First-principles data

r²SCAN run on RbZn2AsH2 (space group Cmcm) finished: electron effective mass me* along the c direction = 0.20 m0, electron m* (∥ a) = 1.2 m0
r2SCAN+U run on TlV(SO4)2 (space group R-3) finished: in-plane (ab) electron effective mass = 6.8 m0
r2SCAN+rVV10 run on Tl3LaTm2Te6 (space group C2/m) finished: electron m* (∥ a) = 0.40 m0, electron mass parallel to the b-axis = 0.74 m0, electron effective mass perpendicular to the ab plane = 2.1 m0
r2SCAN+U run on NaSr2CrF8 (space group P21/c) finished: electron mass parallel to the b-axis = 26 m0, electron effective mass m* along a direction tilted 8° from the reciprocal axis a* = 38 m0
r²SCAN run on Cs2Li2TiO4 (space group P-1) finished: me* (23° from [110]) = 0.52 m0, me* (16° from [1−1−1]) = 0.76 m0, me* (4° from [1−11]) = 1.0 m0
r2SCAN+U+rVV10 run on K2CuMnBr6 (space group I4/m) finished: in-plane (ab) electron effective mass = 0.54 m0
r2SCAN+U run on Ba7Cr(BO3)6 (space group P-1) finished: me* (9° from [1−1−1]) = 30 m0, electron effective mass m* along a direction tilted 20° from the reciprocal axis a* = 43 m0
r2SCAN+rVV10 run on C13H12O5 (space group P21) finished: electron effective mass along a direction 14° from the reciprocal axis c* = 12 m0, me* at 14° from a = 15 m0, electron mass parallel to the b-axis = 23 m0
r²SCAN run on Mg3MoO6 (space group R-3) finished: in-plane (ab) electron effective mass = 3.7 m0, electron effective mass me* along the c direction = 3.0 m0
r2SCAN+rVV10 run on C16H11Cl2NOS (space group P-1) finished: effective electron mass m*e (∥ [110]) = 3.8 m0, me* (22° from [1−11]) = 17 m0, me* (19° from [1−1−1]) = 49 m0
r2SCAN+rVV10 run on Ba5O4(OH)2 (space group P-3m1) finished: in-plane (ab) electron effective mass = 0.59 m0, electron effective mass me* along the c direction = 6.8 m0
r2SCAN+U run on K2ZnMnCl6 (space group R-3) finished: in-plane (ab) electron effective mass = 0.46 m0, electron effective mass me* along the c direction = 0.40 m0